Nb2Be17 (R-3m, no. 166) by r²SCAN => magnetic moment 0.00 μB/atom
SrO3 (Aea2, no. 41) by r²SCAN => magnetic moment 0.00 μB/atom
Y8GaAl7O24 (P-1) by r2SCAN0 => magnetic moment 0.00 μB/atom
CdPd3P16F48 (F-43m, no. 216) by r2SCAN+rVV10 (remark: the magnetic order is undecided) => magnetic moment 0.03 μB/atom
holmium pentaphosphide (P21/m, no. 11) by r²SCAN (remark: 4f moments left out) => magnetic moment 0.00 μB/atom
CuZn3InS5 (P1, no. 1) by r2SCAN+rVV10 => magnetic moment 0.00 μB/atom
Na2GeTeO6 (R3) by HSE06 => magnetic moment 0.00 μB/atom
Ba2CuWO6 (I4/mmm, no. 139) by r²SCAN => magnetic moment 0.00 μB/atom
VB (R-3m) by r²SCAN => magnetic moment 0.00 μB/atom
HoPdSn (Pnma, no. 62) by r²SCAN (remark: 4f moments left out) => magnetic moment 0.00 μB/atom
Hf8Sn(CN2)3N10 (P-3m1) by r2SCANh => magnetic moment 0.00 μB/atom
In2Al4O9 (P-3c1) by r²SCAN => magnetic moment 0.00 μB/atom
Ca3Hg2 (P4/mbm, no. 127) by r2SCAN+rVV10 => magnetic moment 0.00 μB/atom
CaZr7Ta8C16 (P-1, no. 2) by r²SCAN => magnetic moment 0.00 μB/atom
Cu19Ge (P4/mmm, no. 123) by r²SCAN => magnetic moment 0.00 μB/atom
Mg8Sc15IrO32 (R-3m) by r2SCAN0 => magnetic moment 0.00 μB/atom